Computed values

We ran PBEsol on IrAg3N in Pm-3m (remark: doubtful) and found that its spin polarization P close to the Fermi level is -11.48 % and its largest local spin magnetic moment μ$_{spin}$ is 0.206 Bohr magnetons.